amorphous Hf0.9Mg0.1O1.9 on SiGe3 was studied in r2SCAN with hybrid band edges (remark: a learned potential made the glass; this method failed its lab check), where its electron barrier equals 2.287 eV and its hole barrier equals 2.888 eV.

Pt substituting for Ni at the type-A NiSi2(111)/Si(111) interface (2D concentration of 1.95×10¹⁴ atoms per cm²) was studied in HSE06 (remark: an idealized interface; the same calculation in r2SCAN failed its lab check), where its electron barrier equals 0.71 eV and its hole barrier equals 0.44 eV.